Simulation summary

r2SCAN run on CsLaIr4Ge2Si2 in No. 99 finished: density = 9.53 g/cm³, energy above competing phases = 164 meV/atom, cohesive energy = 5.63 eV/atom, states at Fermi level = 0.43 per eV per atom